Computed values

formula & space group & case & method & result \\
\hline
In$_{2}$Au$_{4}$BiSb (indium gold bismuth antimonide) & Pmm2, No. 25 & - & DFT-r2SCAN & density of states within about 0.4 eV of the Fermi level 0.366 states/eV per atom; energy of mixing from InAu2Bi and InAu2Sb in the Pmma structure -3.459 meV/atom \\
Yb$_{3}$Cu$_{4}$Si$_{4}$ (ytterbium copper silicide) & C2/m, No. 12 & neutral vacancy on the ytterbium sublattice (12-fold site), calculated in a cell of 33 atoms & SG4 & density of states within about 0.4 eV of the Fermi level 0.501 states/eV per atom \\
Co$_{2}$HfSi$_{2}$ (cobalt hafnium silicide) & I4/mmm, No. 139 & iridium replacing cobalt, 1 out of 10 & optB86b-vdW & density of states within about 0.4 eV of the Fermi level 0.535 states/eV per atom \\
Rh-Pt-Ag compound RhPtAg & P4/nmm, No. 129 & nickel replacing platinum, Ni doping level: 12.5% & DFT-r2SCAN & density of states within about 0.4 eV of the Fermi level 0.921 states/eV per atom \\